## TiSn$_{2}$PtSe$_{8}$ (P1, #1), neutral Ti$_{\mathrm{Sn}}$ center (site 1 of 2), 24-atom supercell
rVV10 results
mean outward shift of the defect site's first shell of neighbours: -0.119 Å
largest shift of a host atom: 0.215 Å

## In$_{3}$Ga$_{2}$P$_{2}$Sb$_{3}$ (Cm, #8), neutral V$_{\mathrm{Ga}}$ center (next to 4 Sb), 30-atom supercell
r²SCAN results
mean outward shift of the defect site's first shell of neighbours: -0.320 Å
largest shift of a host atom: 0.435 Å

## D03 Mg$_{3}$Y, neutral V$_{\mathrm{Y}}$ center, 32-atom supercell
r²SCAN results
mean outward shift of the defect site's first shell of neighbours: -0.259 Å
largest shift of a host atom: 0.259 Å

## TiV$_{2}$Co$_{9}$ (P4/mmm, #123), neutral v$_{\mathrm{Ti}}$ center, 48-atom supercell
PBEsol results
mean outward shift of the defect site's first shell of neighbours: -0.085 Å
largest shift of a host atom: 0.133 Å